When VFe5O8 (C2/m) is calculated with r2SCAN, the magnetic moment per atom is 0.33 μ_B/atom. We ran PW91 on B2 FeAl and found that its magnetic moment per atom is 0.35 μ_B/atom. When Co4Cu (Cm) (uniaxial [100] strain of -3%, laterally clamped) is calculated with PBEsol, the magnetic moment per atom is 1.22 μ_B/atom. When Mg3CoF8 (Cmmm) (+2% (100) biaxial strain, out-of-plane dimension fixed) is calculated with PBEsol, the magnetic moment per atom is 0.25 μ_B/atom. When La4Ni3O8 (I4/mmm) (+2% biaxial strain in the (100) plane) is calculated with PBE (remark: doubtful), the magnetic moment per atom is 0.13 μ_B/atom. We ran PBEsol on YBaCuRuO5 (P4mm) (+1.6% (001) biaxial strain, out-of-plane dimension fixed) (remark: doubtful) and found that its magnetic moment per atom is 0.07 μ_B/atom. When NiSnCl6 (R3) is calculated with LDA, the magnetic moment per atom is 0.25 μ_B/atom. When CdCoF4 (Cmmm) (spins alternating (010) planes) is calculated with rSCAN, the magnetic moment per atom is 0.00 μ_B/atom. We ran PBE+U on LaNi3B4O12 (R32) and found that its magnetic moment per atom is 0.15 μ_B/atom. We ran RPBE on CrVO3 (R-3) and found that its magnetic moment per atom is 0.20 μ_B/atom. When cubic LaFeO3 (Pm-3m) (at 2 GPa) is calculated with WC, the magnetic moment per atom is 0.56 μ_B/atom. As measured, LaFeO3 (orthorhombic perovskite, Pnma) at ambient pressure has a saturation moment per atom of 0.0088 μB (single crystal, in a saturating field, weak ferromagnetic moment of canted antiferromagnet). We ran r2SCAN on Mn6SSe4Te (P3m1) and found that its magnetic moment per atom is 2.49 μ_B/atom. When TaMnNiAl (F-43m) (on the lattice of TaMnIrAl) is calculated with PBE, the magnetic moment per atom is 0.00 μ_B/atom. We ran PBE on RhCo2 (P-3m1) and found that its magnetic moment per atom is 1.17 μ_B/atom. When VNbS4 (P-6m2) is calculated with HSE06, the magnetic moment per atom is 0.33 μ_B/atom. When a two-dimensional structure of VSSe (in-plane strain: +1%, biaxial) is calculated with rSCAN, the magnetic moment per atom is 0.34 μ_B/atom. When K2MgCrF6 (I4/mmm) (P = 10 GPa) is calculated with PBE, the magnetic moment per atom is 0.40 μ_B/atom. We ran PBE on gamma-Fe (remark: not the ground state) and found that its magnetic moment per atom is 1.05 μ_B/atom. In experiments on Fe (fcc, Fm-3m), the saturation moment per atom is 2.5 μB (film, metastable fcc, epitaxial, high-spin, lattice constant 3.65 A). We ran r²SCAN+rVV10 on MnTaPSb (P3m1) (at 2 GPa) and found that its magnetic moment per atom is 0.53 μ_B/atom. When hcp Co (P = 6 GPa) is calculated with PBEsol, the magnetic moment per atom is 1.60 μ_B/atom. Measurements on Co (P63/mmc) at ambient pressure find a saturation moment per atom of 1.72 μB (bulk). We ran r2SCAN on TiAu (Pm-3m) (in the TiPd lattice) and found that its magnetic moment per atom is 0.53 μ_B/atom. When TiAg (Pm-3m) (in the MgAg lattice) is calculated with PW91, the magnetic moment per atom is 0.57 μ_B/atom. When ZrVSe4 (Pc) is calculated with PBEsol, the magnetic moment per atom is 0.17 μ_B/atom. When FeCo2NiB4 (Pm) (biaxially strained by -4.5% in the (100) plane) is calculated with PBE, the magnetic moment per atom is 0.02 μ_B/atom.